Simulation summary

Crystal, Space group, Case, Method, Remark, Calculated band gap E_g [eV], expt.
orthorhombic Ca2Si, -, -, WC, doubtful: the gap is so narrow that the bands may be crossed or inverted, 0.1, "band gap 0.9 eV (298 K, from conductivity slope or optical absorption edge, not stated which)"
wurtzite ZnSe, "P63mc, No. 186", -, GW (G₀W₀@PBE), -, 2.4, "band gap 2.83 eV (wurtzite, 300 K)"
Ti2LaKO6, "Amm2, No. 38", -, r²SCAN, -, 2.3, -
SiO2, "Ima2, No. 46", "biaxially strained by -3.6% in the (001) plane, cell otherwise fixed", GGA-PBEsol, -, 5.7, unstrained SiO2 (phase not stated): band gap 9.0 eV (300 K)
FeRuBi2O6, "R3, No. 146", "(0001) biaxial strain, ε = -3.6%", WC, -, 0.0, -
Hg6SSe5, "P3m1, No. 156", -, LAK, -, 0.0, -
wurtzite CdS, P63mc, -, HSE06@PBE, -, 2.0, "band gap 2.41 eV (wurtzite, direct)"
MnCd2SeTe2, "Imm2, No. 44", "(001) biaxial strain, ε = -1%", HSE, -, 1.4, -